Simulation summary

r²SCAN on HSE06 geometries run on AlN (aluminum nitride), aluminum-site magnesium adjacent to nitrogen-site carbon, charge 0, spin 1, about Cs symmetry, nucleus: Al with 3 N at 1.86 to 1.90 Å and 1 C at 1.95 Å, 1.95 Å from the atom with the most spin (remark: the ground state is unsure; the isotropic part lacks core polarization) finished: isotropic ²⁷Al hyperfine coupling a = -26.4 MHz, axial ²⁷Al hyperfine coupling b (A∥ = a + 2b) = 0.69 MHz
PBEsol on HSE06 geometries run on sapphire (aluminum oxide), aluminum-site yttrium adjacent to aluminum-site lanthanum, charge +2, spin 1, about C1 symmetry, nucleus: Al with 5 O at 1.78 to 2.01 Å, 2.28 Å from the atom with the most spin (remark: the isotropic part lacks core polarization) finished: isotropic ²⁷Al hyperfine coupling a = -5.38 MHz, axial ²⁷Al hyperfine coupling b (A∥ = a + 2b) = -0.27 MHz